Relaxed structures from a DFT study of an N vacancy near the interface of SiO2 on GaN(1-100)

They can include metastable forms and reference structures, such as a clean host or a free molecule. Learned potentials proposed many of the starting structures, and made any amorphous part.

A periodic cell (Ga160H8N159O140Si70, charge -1), relaxed in HSE06:
537
Lattice="12.7344 10.3688 0 -12.7344 10.3688 0 -0.7418 0.9081 25.2844" pbc="T T T"
N -1.84 4.7 0.427
N -1.84 15.069 0.417
Ga -1.83 2.725 0.601
N 4.576 4.832 0.641
Ga 1.39 8.04 0.614
N -1.881 9.886 0.647
N 10.852 9.886 0.647
N -11.269 10.03 0.606
N 1.465 10.033 0.607
Ga -1.828 13.094 0.597
N 4.575 15.204 0.634
Ga 1.396 18.409 0.611
Ga 1.405 2.79 0.692
N -5.02 4.604 0.707
N 1.396 4.742 0.676
Ga -1.804 7.931 0.657
Ga -4.996 8.013 0.699
Ga 7.737 8.014 0.7
Ga 1.405 13.159 0.696
N -5.021 14.977 0.704
N 1.397 15.111 0.677
Ga -1.802 18.3 0.657
Ga -8.181 8.054 0.816
Ga 4.552 8.052 0.808
N -8.109 10.008 0.833
N 4.623 10.008 0.829
Ga -8.138 13.242 0.809
Ga 4.594 13.245 0.809
N -5.035 9.984 0.907
N 7.697 9.984 0.905
Ga -5 13.062 0.942
Ga 7.731 13.059 0.942
Ga -0.214 0.232 1.5
Ga -0.251 5.419 1.48
Ga -0.214 10.602 1.502
Ga -3.397 15.728 1.549
Ga -0.252 15.787 1.475
N -0.224 2.181 1.572
Ga -3.395 5.359 1.555
Ga 2.968 5.474 1.603
N -3.395 7.307 1.627
N -0.189 7.371 1.587
N -0.224 12.552 1.575
Ga 2.97 15.843 1.602
N -3.393 17.676 1.627
N -0.184 17.739 1.587
Ga -6.562 5.421 1.66
Ga 6.17 5.421 1.663
N -6.572 7.364 1.691
N 2.921 7.416 1.669
N 6.161 7.364 1.687
Ga -9.745 10.645 1.696
Ga -3.385 10.577 1.725
Ga 2.988 10.645 1.697
Ga 9.346 10.575 1.724
N -3.329 12.522 1.724
N 9.402 12.519 1.724
N -9.75 12.595 1.682
N 2.984 12.596 1.687
N 2.921 17.784 1.676
Ga -6.583 10.632 1.841
Ga 6.147 10.631 1.84
N -6.617 12.57 1.833
N 6.114 12.57 1.835
N -0.232 15.146 3.349
Ga -0.225 2.813 3.415
N -3.385 4.767 3.421
N -0.231 4.776 3.35
N 2.972 4.8 3.436
Ga -0.207 7.998 3.423
N -0.208 9.964 3.373
Ga -0.225 13.182 3.418
N -3.39 15.137 3.419
N 2.974 15.169 3.437
Ga -0.205 18.365 3.426
N -0.209 20.329 3.372
Ga -3.366 2.815 3.52
Ga 2.969 2.844 3.504
Ga -9.79 8.014 3.507
Ga -6.571 7.991 3.531
Ga -3.385 7.964 3.466
Ga 2.944 8.015 3.5
Ga 6.157 7.992 3.527
Ga 9.346 7.962 3.47
N -3.382 9.923 3.522
N 9.346 9.92 3.521
N -9.765 9.971 3.498
N 2.967 9.974 3.499
Ga -3.363 13.184 3.523
Ga 2.968 13.213 3.508
N -6.584 15.164 3.499
N 6.157 15.162 3.497
N -6.58 9.94 3.608
N 6.147 9.942 3.609
Ga -6.582 13.215 3.607
Ga 6.15 13.212 3.611
Ga 1.352 5.415 4.345
Ga -1.792 15.777 4.348
Ga 1.352 15.784 4.34
N -1.778 2.168 4.398
N 1.357 2.189 4.364
Ga -4.961 5.414 4.398
Ga -1.785 5.411 4.355
Ga 4.542 5.435 4.412
N -8.19 7.375 4.422
N -4.968 7.359 4.427
N -1.783 7.361 4.377
N 1.355 7.366 4.388
N 4.542 7.38 4.417
N 7.759 7.359 4.426
Ga -11.382 10.603 4.368
Ga -1.771 10.583 4.383
Ga 1.352 10.606 4.374
Ga 10.959 10.581 4.378
N -4.958 12.549 4.447
N -1.774 12.541 4.409
N 7.774 12.547 4.447
N -8.192 12.56 4.446
N 1.357 12.564 4.375
Ga -4.97 15.783 4.398
Ga 4.551 15.8 4.405
N -1.781 17.726 4.384
N 1.355 17.734 4.405
Ga -8.19 10.606 4.456
Ga -4.961 10.588 4.456
Ga 4.538 10.605 4.463
Ga 7.767 10.587 4.456
N 4.538 12.562 4.458
Ga -1.797 2.819 6.225
Ga 1.362 2.812 6.208
N -4.963 4.776 6.235
N -1.789 4.773 6.201
N 1.363 4.764 6.185
N 4.548 4.783 6.245
Ga -1.776 7.997 6.228
Ga 1.367 7.993 6.227
N -11.367 9.946 6.201
N 10.94 9.943 6.211
N -1.783 9.955 6.219
N 1.366 9.958 6.207
Ga -1.796 13.184 6.238
Ga 1.362 13.187 6.218
N -4.984 15.146 6.236
N -1.806 15.141 6.196
N 1.364 15.143 6.186
N 4.568 15.15 6.239
Ga -1.789 18.36 6.231
Ga 1.37 18.361 6.245
Ga -8.18 8 6.267
Ga -4.964 8 6.27
Ga 4.534 8.004 6.268
Ga 7.743 7.999 6.269
N -8.179 9.948 6.262
N -4.97 9.953 6.275
N 4.54 9.959 6.275
N 7.752 9.952 6.276
Ga -8.18 13.201 6.263
Ga -4.97 13.191 6.273
Ga 4.553 13.195 6.278
Ga 7.768 13.19 6.273
N -0.225 2.157 7.113
Ga -9.784 10.579 7.147
N -9.775 12.529 7.105
N 2.948 12.553 7.144
Ga -0.22 15.769 7.14
Ga 2.954 15.775 7.133
Ga -0.211 20.945 7.142
Ga -3.362 5.413 7.159
Ga -0.197 5.413 7.164
Ga 2.927 5.415 7.162
N -6.577 7.364 7.169
N -3.357 7.366 7.165
N -0.209 7.358 7.15
N 2.951 7.362 7.158
N 6.132 7.37 7.177
Ga -6.582 10.596 7.158
Ga -3.365 10.593 7.161
Ga -0.204 10.59 7.162
Ga 2.939 10.592 7.17
Ga 6.142 10.594 7.166
Ga 9.359 10.593 7.154
N -6.573 12.555 7.16
N -3.379 12.552 7.182
N -0.215 12.551 7.151
N 6.164 12.554 7.165
N 9.357 12.551 7.176
Ga -6.587 15.788 7.16
Ga -3.387 15.778 7.154
Ga 6.175 15.784 7.155
N -3.38 17.729 7.155
N -0.205 17.717 7.183
N 2.956 17.723 7.183
Ga -0.221 2.775 8.945
Ga -9.777 13.138 8.936
N -0.204 4.745 8.988
N 2.936 4.739 8.979
N -3.354 4.788 9.002
Ga -6.563 8.002 9.009
Ga -3.289 8.009 9.001
Ga 0.033 7.985 9.023
Ga 2.715 7.991 9.039
Ga 6.062 8.006 9.021
N -9.751 9.909 8.959
N -6.581 9.951 8.974
N -3.373 9.966 8.992
N -0.206 9.971 8.988
N 2.946 9.972 8.995
N 6.132 9.957 8.988
N 9.342 9.958 8.981
Ga -6.581 13.209 8.99
Ga -3.397 13.195 9.022
Ga -0.222 13.18 8.983
Ga 2.958 13.179 8.973
Ga 6.172 13.202 8.994
Ga 9.355 13.202 9.016
N -3.398 15.146 8.995
N -0.224 15.141 8.984
N 2.961 15.142 8.966
N -6.592 15.166 9.002
N 6.191 15.156 8.995
Ga -0.198 18.34 9.036
Ga 2.973 18.349 9.039
Ga -3.393 18.372 8.987
N -0.232 20.272 8.957
N 1.369 2 9.721
N -1.799 2.181 9.921
Ga -4.937 5.408 9.938
Ga -1.753 5.43 9.944
Ga 4.503 5.452 9.878
N -4.925 7.362 9.866
N 7.718 7.361 9.862
Ga -11.355 10.477 9.882
Ga -8.183 10.573 9.892
Ga -4.996 10.618 9.864
Ga -1.778 10.6 9.905
Ga 4.534 10.58 9.902
Ga 7.732 10.618 9.867
Ga 10.946 10.589 9.891
N -8.168 12.534 9.856
N 1.367 12.524 9.874
N 4.57 12.549 9.864
N -5.002 12.579 9.945
N -1.805 12.568 9.938
N 7.748 12.578 9.946
Ga -4.987 15.776 9.932
Ga -1.814 15.76 9.943
Ga 1.372 15.799 9.895
Ga 4.57 15.787 9.87
N -1.802 17.709 9.936
N -8.166 7.366 9.971
N -1.662 7.388 9.961
N 4.416 7.406 9.996
Ga 1.37 10.542 9.956
N 1.4 17.741 10.054
Ga 1.367 4.969 10.175
Ga 1.348 2.862 11.468
Ga 7.767 8.038 11.647
Ga -8.222 13.235 11.645
Ga 1.376 13.23 11.64
Ga -1.751 2.879 11.748
N 4.54 4.832 11.688
N 1.428 6.152 11.678
Ga -4.953 8.043 11.653
N -11.348 9.889 11.725
N -8.209 9.947 11.707
N 10.953 9.932 11.698
N -5.03 9.988 11.663
N -1.8 9.986 11.732
N 4.543 9.989 11.734
N 7.731 9.985 11.667
Ga 4.56 13.201 11.664
N 1.367 15.191 11.707
N 4.574 15.158 11.674
N -4.917 4.788 11.803
N -1.776 4.84 11.8
Ga -8.16 8.017 11.83
Ga -1.767 8.045 11.797
N 1.374 9.845 11.797
Ga -5.04 13.21 11.806
Ga -1.795 13.209 11.775
Ga 7.737 13.213 11.807
N -4.952 15.153 11.794
N -1.828 15.157 11.799
Ga -1.775 18.361 11.752
Ga 4.566 8.066 11.874
Ga 1.414 18.356 11.992
Ga 1.407 7.964 12.365
N -9.824 12.575 12.449
N 2.951 12.582 12.517
N -0.157 2.106 12.553
N -6.488 7.333 12.598
N 6.249 7.349 12.634
Ga -6.622 10.558 12.649
Ga -3.43 10.602 12.576
Ga 9.348 10.595 12.562
N -3.411 12.533 12.631
N -0.163 12.513 12.621
N 9.369 12.531 12.61
Ga 6.162 15.746 12.642
Ga -6.591 15.764 12.64
Ga 2.992 15.765 12.641
N -3.408 17.791 12.635
Ga -0.168 5.547 12.731
Ga 3.016 5.613 12.651
N -3.412 7.455 12.686
Ga -0.216 10.538 12.722
Ga -9.79 10.614 12.679
Ga 2.962 10.599 12.726
Ga 6.152 10.562 12.662
N -6.669 12.527 12.716
N 6.111 12.523 12.723
Ga -0.21 15.733 12.732
Ga -0.192 20.899 12.652
Ga -3.353 5.47 12.817
Ga -3.39 15.81 12.805
N -0.238 17.682 12.887
N -0.393 7.461 13.099
N 3.095 17.721 13.088
N 3.227 7.513 13.293
H -3.381 12.801 13.614
H 9.407 12.791 13.595
O 2.708 4.487 13.993
Si 0.042 2.78 14.147
O -0.136 4.365 14.108
Si -9.907 13.274 14.052
O 2.896 14.805 14.144
Si -6.397 7.974 14.239
O -6.691 9.539 14.165
O 6.14 9.56 14.187
O -3.659 9.822 14.175
O 9.207 9.79 14.162
H -9.852 10.277 14.163
H 2.88 10.302 14.219
Si 0.047 13.145 14.243
Si 2.901 13.221 14.155
O -0.155 14.726 14.241
O -6.741 14.804 14.176
O 5.992 14.789 14.177
Si -3.482 18.567 14.232
O -0.209 19.981 14.239
Si 6.419 7.992 14.277
Si -3.573 8.233 14.287
Si -7.018 13.241 14.312
Si 5.766 13.22 14.324
O -0.317 9.74 14.37
Si -0.565 18.446 14.487
O -3.263 5.089 14.608
Si -0.711 8.209 14.648
O -3.236 15.415 14.586
O 1.487 2.313 14.733
O 1.513 12.671 14.783
O 4.285 12.721 14.808
O -8.53 12.839 14.759
O -7.548 7.073 14.926
O -4.956 7.629 14.901
O 7.881 7.628 14.889
Si 3.612 17.841 14.865
O -2.104 18.128 14.919
O -1.097 2.007 14.998
Si 3.748 7.561 14.992
O 5.315 7.132 15.074
O -2.243 7.892 15.109
O -1.094 12.366 15.073
O 6.677 12.562 15.449
O -6.172 12.529 15.461
O -9.071 8.904 15.669
O 0.178 17.765 15.741
O 0.094 7.495 15.847
O 3.777 8.996 15.78
O 2.836 16.809 15.831
O 2.922 6.513 15.909
Si -3.366 4.753 16.174
Si -3.373 15.103 16.155
O -4.826 14.484 16.443
Si -1.36 2.334 16.55
O -4.827 4.181 16.538
O -2.348 3.575 16.596
Si -1.352 12.721 16.619
O -2.318 13.983 16.655
Si -5.483 13.079 16.805
Si 7.272 13.115 16.836
O -4.492 11.861 17.105
O 0.034 2.741 17.238
O 8.246 11.893 17.162
O -3.087 5.9 17.277
Si -8.852 9.155 17.27
O 10.778 11.43 17.346
O 0.062 13.102 17.288
O -3.203 16.275 17.255
Si 3.923 9.233 17.379
O -1.958 11.454 17.412
Si 0.086 17.954 17.358
Si 2.808 6.487 17.532
Si 0.094 7.658 17.461
Si 2.77 16.782 17.459
O -9.952 10.285 17.636
O 0.381 19.526 17.587
O 0.399 9.229 17.687
O 2.807 10.356 17.724
O 1.232 16.956 17.921
O 1.26 6.653 17.968
O -9.119 7.704 17.952
O 3.637 7.778 18.048
O -7.465 9.624 17.99
O 5.304 9.692 18.099
O 6.294 13.347 18.083
O -6.394 13.365 18.091
O 3.4 15.465 18.144
O 3.438 5.166 18.208
Si -3.385 11.461 18.17
Si 9.39 11.482 18.175
O -1.27 17.639 18.152
O -1.244 7.336 18.282
Si -11.305 9.99 18.471
Si 1.459 10.051 18.564
Si -2.645 16.932 18.613
Si -2.609 6.564 18.66
Si 0.45 2.52 18.777
O -3.703 10.025 18.756
O 9.058 10.066 18.798
Si 0.426 12.92 18.849
O -11.926 11.346 19.035
O 1.684 3.46 19.059
O 0.836 11.398 19.148
O -3.794 17.931 19.142
O -3.805 7.52 19.165
O 1.612 13.903 19.198
O -3.36 12.593 19.329
O 9.475 12.629 19.314
Si 3.1 14.414 19.347
Si 3.11 4.064 19.352
O -8.548 13.247 19.407
O 4.127 13.18 19.355
Si -6.973 12.957 19.529
Si 5.715 12.967 19.53
Si -7.114 9.863 19.58
O 1.874 9.068 19.747
Si 5.651 9.902 19.689
O -0.833 13.347 19.74
O 1.831 19.397 19.68
O -0.736 2.966 19.758
Si -4.18 8.93 19.824
Si 8.581 8.954 19.847
O -6.71 11.404 19.815
O 6.041 11.448 19.919
O -2.329 16.001 19.927
O -2.296 5.619 19.96
O -5.794 9.016 20.028
O 6.976 9.05 20.102
Si -2.088 2.413 20.421
Si -2.173 12.782 20.416
O -8.421 9.572 20.511
O 4.347 9.587 20.619
O 6.336 13.862 20.732
O 3.067 4.702 20.827
Si -9.818 8.793 20.829
O -6.309 13.778 20.763
O 3.207 15.061 20.811
Si 2.945 8.801 20.902
O 3.301 17.616 20.902
O 3.332 7.256 20.956
O -1.835 11.315 20.965
O 10.947 11.303 20.957
O -4.555 5.322 21.183
O 5.45 5.786 21.233
O -3.31 9.146 21.19
O 9.459 9.137 21.207
O -4.59 15.736 21.16
Si -2.955 5.08 21.343
Si -2.991 15.475 21.317
O 5.512 16.279 21.251
O -2.609 3.503 21.485
O -2.685 13.889 21.466
Si 3.909 16.296 21.531
Si 3.858 5.884 21.55
Si -6.045 15.158 21.555
Si 6.689 15.2 21.554
O -0.674 9.011 21.773
Si -2.018 9.939 21.786
O -0.656 19.367 21.783
Si -1.987 20.307 21.794
O -10.658 9.165 22.146
O 2.068 9.149 22.201
O -2.377 5.756 22.73
O -2.4 16.141 22.705
Si 0.574 9.296 22.807
Si 0.6 19.665 22.797
O 3.473 5.782 23.129
O -12.409 10.878 23.124
O 0.313 10.881 23.131
O 3.498 16.188 23.104
O -6.021 15.05 23.176
O 6.684 15.058 23.174
O -2.211 10.43 23.305
O 10.536 10.444 23.306
O -4.522 11.041 23.832
O 8.214 11.038 23.833
O -7.304 11.071 23.895
O 5.428 11.074 23.893
O -10.101 11.263 23.857
O 2.63 11.27 23.854
O -4.462 6.593 23.954
O -4.465 16.981 23.96
Si -2.857 6.459 24.119
O 5.627 6.81 24.133
Si -2.859 16.835 24.107
O -7.098 6.827 24.156
O 0.524 8.431 24.163
O 0.567 18.803 24.156
Si -5.836 5.854 24.266
Si -2.99 11.402 24.291
Si 9.745 11.404 24.292
Si -11.633 11.658 24.273
Si 1.098 11.661 24.274
Si -5.833 16.224 24.262
O -2.652 2.598 24.373
O 0.79 2.85 24.373
Si 4.039 6.614 24.382
O -2.306 7.921 24.377
O -2.645 12.964 24.37
O 0.788 13.222 24.376
Si 4.045 16.997 24.379
O -2.293 18.291 24.376
O -9.251 8.104 24.532
O 3.481 8.092 24.528
H -5.69 8.734 24.468
H 7.033 8.73 24.469
Si 6.862 11.536 24.549
Si -8.699 11.669 24.512
Si 4.033 11.672 24.509
Si -5.872 11.535 24.551
O -8.652 13.261 24.552
O 4.081 13.264 24.553
O -5.781 13.106 24.664
O 6.955 13.107 24.661
H 0.685 5.987 24.997
H 0.688 16.354 24.996
